Within r²SCAN, CrWB8 [Pmn21] (under 8 GPa pressure) is found to have a longest distance from B to its first shell of neighbours of 2.254 Å and a change in volume of -2.921 %.